Pt4SeS3O16 [Imm2] was studied in r2SCAN+D3(BJ), where its hole mass (harmonic mean over directions) equals 2.616 m_e. Within MACE-MPA-0+D3(BJ) (machine-learned potential), Cd2Zn3S4Se [Imm2] is found to have a shear modulus (Hill average) of 21.83 GPa, a Young's modulus (Hill average) of 59.04 GPa, a Poisson's ratio (Hill average) of 0.353, a longitudinal speed of sound in a polycrystal of 4.522 km/s, a transverse speed of sound in a polycrystal of 2.158 km/s and an elastic Debye temperature of 256.9 K.